Simulation summary

When BaSr$_{3}$Ni$_{4}$Si$_{4}$ (space group I4mm) (+2.25% biaxial strain in the (100) plane) is calculated with r2SCAN+SOC, the DOS within ~0.4 eV of E$_{F}$ is 0.662 states/eV per atom and the half-trace of the in-plane stress tensor (compression negative) is 1.279 GPa.

We ran PBEsol on SrAg$_{2}$O$_{2}$ (space group I4$_{1}$/amd) and found that its reciprocal of the direction-averaged inverse hole effective mass is 0.476 m0, its shear modulus (VRH average) is 13.50 GPa, its Young's modulus (Voigt–Reuss–Hill average) is 38.24 GPa, its second-order elastic constant C$_{11}$ is 94.06 GPa and its second-order elastic constant C$_{12}$ is 37.88 GPa.

When PbSi$_{5}$C$_{6}$ (space group Pmm2) is calculated with PBEsol (remark: doubtful), the ⟨ε$_{∞}$⟩ is 8.344 and the direction-averaged n(0) is 2.889.

We ran r²SCAN on CaCuF$_{6}$ (space group R$\bar{3}$) (+1.6% biaxial strain in the (0001) plane, other dimensions held) (remark: doubtful: the average over energy may be far from the value at the Fermi level itself, and can even change the other way) and found that its DOS within ~0.2 eV of E$_{F}$ is 0.660 states/eV per atom.

When CuCdAlSe$_{3}$ (space group Cm) is calculated with PET-MAD-S 1.6 (machine-learned potential), the lowest zone-center optical phonon frequency (negative if imaginary) is 46.82 1/cm, the lattice thermal conductivity (κ$_{xx}$ + κ$_{yy}$ + κ$_{zz}$)/3 at 300 K is 3.883 W/m-K and the average κ$_{L}$ at 300 K (isotopically pure) is 3.917 W/m-K.

When In$_{2}$CoNiSb$_{2}$ (space group R3m) is calculated with HSE06, the DOS within ~0.2 eV of E$_{F}$ is 0.225 states/eV per atom.

When Sc$_{3}$Zr (space group Pm$\bar{3}$m) is calculated with LDA, the formation enthalpy is 0.02 eV/atom.

We ran PBEsol on AgCuTlInS$_{4}$ (space group I$\bar{4}$) and found that its B$_{0}$ is 66 GPa.